DFT results

crystal; system; method; remark; result
decomposition of surface-bound CO to surface-bound carbon and oxygen atoms on cobalt/silicon-terminated CoSi(100); -; harmonic transition-state theory on rev-vdW-DF2; "this method missed its lab check on barriers; the surface itself rearranges"; log10(k_rev/s⁻¹) at 300 °C, per site at unit coverages 2.1
the reaction Mo(H2O)(NH)* → Mo(NH)* + H2O* on Mo/N-terminated β-Mo2N(001); -; harmonic transition-state theory on optB88-vdW//rev-vdW-DF2; "the same calculation in rev-vdW-DF2 missed its lab check on barriers; the program warned about an electronic state"; log10(k_rev/s⁻¹) at 300 °C, per site at unit coverages 10.3
reaction Ru(Me-amd)(CO)* → Ru(Me-amd)* + CO* on Ru(10-11); Me-amd: N,N'-dimethylacetamidinate; harmonic transition-state theory on RPBE//rev-vdW-DF2; -; log10(k_rev/s⁻¹) at 300 °C, per site at unit coverages 8.0
bond scission in MoF3* yielding MoF2* + F* on hexagonal MoSi2(10-11) terminated by Si atoms; -; harmonic transition-state theory on optB88-vdW//rev-vdW-DF2; "the same calculation in rev-vdW-DF2 missed its lab check on barriers; the saddle has no imaginary mode on a rigid slab; the barrier may be too low, as DFT didn't follow the whole path; the barrier may be far too high, as the path may not begin at the reactant's lowest pose; the path may not begin at the reactant's pose"; log10(k_rev/s⁻¹) at 300 °C, per site at unit coverages 2.7
elementary step Ti(NH)I4* → TiI4* + NH* on TiN(100) with mixed N/Ti termination; -; harmonic transition-state theory on RPBE//rev-vdW-DF2; "an adsorbed state has a lower form, perhaps behind a barrier; the saddle has no imaginary mode on a rigid slab; a lower minimum than the products' lies just after the saddle"; log10(k_rev/s⁻¹) at 300 °C, per site at unit coverages 4.5
elementary step Al(CH3)3Br* → Al(CH3)2Br* + CH3* on Al3Sc(111) with mixed Al/Sc termination; -; harmonic transition-state theory on r2SCAN+rVV10//rev-vdW-DF2; "the same calculation in rev-vdW-DF2 missed its lab check on barriers; an earlier saddle may be higher"; log10(k_rev/s⁻¹) at 300 °C, per site at unit coverages 5.4
H2(a) → 2 H(a) over Rh(111); -; harmonic transition-state theory on rev-vdW-DF2; "this method missed its lab check on barriers; it probably has a faster way to split"; "log10(k_rev/s⁻¹) at 300 °C, per site at unit coverages 8.9; reactive sticking coefficient at 300 °C (log10) 0.0"
reaction of adsorbed AlH(CH3)2 with adsorbed TiBr4 to give adsorbed AlH(CH3)2Br and adsorbed TiBr3 on Al-terminated γ-TiAl(110); -; harmonic transition-state theory on r2SCAN+rVV10//rev-vdW-DF2; "the same calculation in rev-vdW-DF2 missed its lab check on barriers; a bond is so stretched that an adsorbate may be little more than its pieces; the energy of spin polarization is rev-vdW-DF2's; the barrier may be too low, as DFT didn't follow the whole path; the slab's lower magnetic state isn't used"; log10(k_rev/s⁻¹) at 300 °C, per site at unit coverages 0.6
elementary step CH2CC* + * → CHCC* + H* on TaSi2(10-12) with Si termination; -; harmonic transition-state theory on optB88-vdW//rev-vdW-DF2; "the same calculation in rev-vdW-DF2 missed its lab check on barriers; the surface itself rearranges"; log10(k_rev/s⁻¹) at 300 °C, per site at unit coverages 4.2
dissociation of adsorbed SiCl3I into adsorbed SiCl2I and adsorbed Cl on the Ru/Si-terminated (110) surface of CsCl-type RuSi; -; harmonic transition-state theory on RPBE//rev-vdW-DF2; only an estimate, as no saddle converged; "log10(k_rev/s⁻¹) at 300 °C, per site at unit coverages 0.2; reactive sticking coefficient at 300 °C (log10) -11.9"
surface reaction Ir(CH2CHCH2)(CO)3(ads) + H(ads) → Ir(CO)3(ads) + CH3CHCH2(ads) on Ir(211); -; harmonic transition-state theory on r2SCAN+rVV10//rev-vdW-DF2; "the same calculation in rev-vdW-DF2 missed its lab check on barriers; only an estimate, as no saddle converged"; log10(k_rev/s⁻¹) at 300 °C, per site at unit coverages -6.4
SiHI3_ads → SiI3_ads + H_ads on silicon-terminated tetragonal WSi2(112); -; harmonic transition-state theory on optB88-vdW//rev-vdW-DF2; "the same calculation in rev-vdW-DF2 missed its lab check on barriers; further bonds break past the saddle"; "log10(k_rev/s⁻¹) at 300 °C, per site at unit coverages -1.1; reactive sticking coefficient at 300 °C (log10) 0.0"
reaction Nb(N(CH3)2)* + H* → Nb* + HN(CH3)2* on Si-terminated NbSi2(10-12); -; harmonic transition-state theory on optB88-vdW//rev-vdW-DF2; "the same calculation in rev-vdW-DF2 missed its lab check on barriers; the surface itself rearranges"; log10(k_rev/s⁻¹) at 300 °C, per site at unit coverages 6.2
reaction Ti(cyclo[CCHCHCHCH])* → Ti* + cyclo[CCHCHCHCH]* on Si-terminated C54-TiSi2(111) precovered with 2.2 Ti(Cp) per nm²; lateral cell area: 1.82 nm²; harmonic transition-state theory on RPBE//rev-vdW-DF2; "the program warned about an electronic state; only an estimate, as no saddle converged"; log10(k_rev/s⁻¹) at 300 °C, per site at unit coverages 8.9
B–I bond scission of BI* to B* + I* over Mo(110); -; harmonic transition-state theory on optB88-vdW//rev-vdW-DF2; "the same calculation in rev-vdW-DF2 missed its lab check on barriers; no saddle was found on the path"; log10(k_rev/s⁻¹) at 300 °C, per site at unit coverages 5.0
reaction P2* → 2 P* on Al-terminated θ-CuAl2(001); -; harmonic transition-state theory on r2SCAN+rVV10//rev-vdW-DF2; the same calculation in rev-vdW-DF2 missed its lab check on barriers; log10(k_rev/s⁻¹) at 300 °C, per site at unit coverages -0.2
H-elimination step BHN(C(CH3)(NCH3))(CH3)(ad) → BN(C(CH3)(NCH3))(CH3)(ad) + H(ad) on Co(0001); -; harmonic transition-state theory on r2SCAN+rVV10//rev-vdW-DF2; the same calculation in rev-vdW-DF2 missed its lab check on barriers; log10(k_rev/s⁻¹) at 300 °C, per site at unit coverages 6.3
the reaction Al(CH2CHCH2)(C2H5)* → Al(CH2CHCH2)* + C2H5* on Al/Rh-terminated RhAl(110); -; harmonic transition-state theory on rev-vdW-DF2; "this method missed its lab check on barriers; the path may not begin at the reactant's pose"; log10(k_rev/s⁻¹) at 300 °C, per site at unit coverages 8.9
reaction Zn(Me-amd)(C2H5)* → Zn(Me-amd)* + C2H5* on Cu(111); Me-amd: N,N'-dimethylacetamidinate; harmonic transition-state theory on RPBE//rev-vdW-DF2; "only an estimate, as no saddle converged; a reactant or product has no intact minimum"; log10(k_rev/s⁻¹) at 300 °C, per site at unit coverages 9.0
H loss from adsorbed AlH(CH3)2 to give Al(CH3)2* and H* on Al/Ni-terminated NiAl(110) with 12.8 atoms/nm² of predeposited Al; lateral cell area: 0.94 nm²; harmonic transition-state theory on optB88-vdW//rev-vdW-DF2; "the same calculation in rev-vdW-DF2 missed its lab check on clean surfaces' barriers; an adsorbed state may be short-lived; the surface itself rearranges"; log10(k_rev/s⁻¹) at 300 °C, per site at unit coverages 13.1
reaction CH3* → CH2* + H* on Al-terminated RuAl(100) precovered with 5.6 CH3 per nm²; lateral cell area: 1.07 nm²; harmonic transition-state theory on r2SCAN+rVV10//rev-vdW-DF2; the same calculation in rev-vdW-DF2 missed its lab check on clean surfaces' barriers; log10(k_rev/s⁻¹) at 300 °C, per site at unit coverages 4.5
CH3C(O)CHC(CH2)O* → CH3C(O)CHCCH2* + O* step on the Si-terminated PtSi(011) slab (axes b < a < c); -; harmonic transition-state theory on r2SCAN+rVV10//rev-vdW-DF2; "the same calculation in rev-vdW-DF2 missed its lab check on barriers; the surface itself rearranges"; log10(k_rev/s⁻¹) at 300 °C, per site at unit coverages 2.5
elementary step CH2NCH* + * → CH2NC* + H* on NiSi2(111) with Si termination; -; harmonic transition-state theory on optB88-vdW//rev-vdW-DF2; the same calculation in rev-vdW-DF2 missed its lab check on barriers; log10(k_rev/s⁻¹) at 300 °C, per site at unit coverages 6.2
surface reaction Al(CH3)2Cl_ads → Al(CH3)2_ads + Cl_ads on CoAl(110), Al/Co termination; -; harmonic transition-state theory on optB88-vdW//rev-vdW-DF2; "the same calculation in rev-vdW-DF2 missed its lab check on barriers; it probably has a faster way to split; no saddle was found on the path"; "log10(k_rev/s⁻¹) at 300 °C, per site at unit coverages 11.3; reactive sticking coefficient at 300 °C (log10) 0.0"